crystal; space group; theory; result; measured
KAsSeS; Cc, no. 9; HSE; calculated energy gap 2.2 eV; -
AgCuS; Cmcm, no. 63; r²SCAN; "density 6.14 g/cm^3; formation energy with respect to competing phases 12 meV per atom; atomisation energy per atom 3.42 eV/atom"; density 6.33 g/cm³ (stromeyerite, calculated from X-ray cell)
NiO; P6_3/mmc, no. 194; r2SCAN+U; density 6.72 g/cm^3; NiO (bunsenite, Fm-3m): density 6.809 g/cm³ (X-ray)
LaWN3; C2221; r²SCAN; formation energy from the elements -1.0 eV/atom; -
Ba3VO5; I4/mcm, no. 140; r2SCAN+U; V/N 17 Å³ per atom; -
NH4Cl; P-43m, no. 215; GGA-PBE; V/N 10 Å³ per atom; -
(H3O)Cl3·H2O; Pc, no. 7; r²SCAN; V/N 15 Å³ per atom; -
Hf2RuPdSb2; I-42d, no. 122; GGA-PBE; "density 10.54 g/cm^3; formation energy with respect to competing phases -108 meV per atom; atomisation energy per atom 5.49 eV/atom"; -